DFT results

formula & symmetry & theory & remark & result \\
\hline
RbZn$_{2}$F$_{6}$ & No. 162 & r²SCAN & - & site moments (Zn) 0.17 μB; site moments (F) 0.12 μB \\
Hf2AgZn6 & P6/mmm & r²SCAN & - & permittivity at 633 nm (ε1) -0.36; permittivity at 633 nm (ε2) 21 \\
KAgTeBr$_{6}$ & No. 149 & r2SCAN+rVV10 & - & computed band gap 2.06 eV \\
CsCl-type LaTl & Pm-3m & r²SCAN & - & computed band gap with spin-orbit coupling 0.00 eV \\
RhFr$_3$Cl$_6$ & No. 12 & r2SCAN + spin-orbit coupling & - & valence spin splitting 0.00 meV; valence spin splitting coefficient α 0.00 eV Å; conduction spin splitting 0.00 meV; conduction spin splitting coefficient α 0.00 eV Å \\
TaNbAuZn & No. 35 & r²SCAN & - & nearest neighbours (Au–Zn) 2.72 Å; nearest neighbours (Ta–Zn) 2.77 Å; nearest neighbours (Nb–Nb) 2.81 Å \\
La$_{2}$Mg$_{4}$RhAg & No. 38 & r²SCAN & - & mean Bader basin volume (La) 27.4 Å³; mean Bader basin volume (Mg) 13.3 Å³; mean Bader basin volume (Rh) 44.6 Å³; mean Bader basin volume (Ag) 41.6 Å³ \\
Li3PrPm2Se6 & C2/m & r2SCAN shifted to the HSE06 gap & 4f levels left out & computed onset above band gap 0.98 eV; onset of direct absorption at 10 per μm 3.20 eV; direct absorption at 589 nm 0.00 per μm; efficiency of an ideal solar cell 0.5 μm thick by direct absorption 2.2 % \\
ordered Ta$_{0.5}$Nb$_{0.5}$Pd$_{2}$ & No. 47 & r²SCAN & - & field gradient Vzz (Ta) -4.98 ×10²¹ V/m²; field gradient's asymmetry (Ta) 0.56; quadrupole coupling size (Ta) 382 MHz; highest NQR line (Ta) 79.1 MHz; field gradient Vzz (Nb) -3.48 ×10²¹ V/m²; field gradient's asymmetry (Nb) 0.74 \\
Hf4AlAsN2 & P-6m2 & r²SCAN & - & colour CIELAB (L*) 77; colour CIELAB (a*) 0.00; colour CIELAB (b*) -4; colour CIELAB (C*) 4 \\
GaSbO3 & Cc & r2SCAN + spin-orbit coupling & - & valence spin splitting 10 meV; conduction spin splitting 9 meV; conduction spin splitting coefficient α 0.18 eV Å \\
AgInGa & No. 47 & r²SCAN & - & formation energy 0.02 eV per atom \\